Simulation summary

PBE0-D3(BJ)//ωB97X-D3(BJ) predicts that dissociative attachment of a free electron to gas-phase Sc(iPr)Cl$_{2}$, producing ScCl$_{2}$ and the 2-propyl anion (remark: not checked against measurements) has a thermodynamic energy threshold E$_{thr}$ at 0 K of 3.11 eV.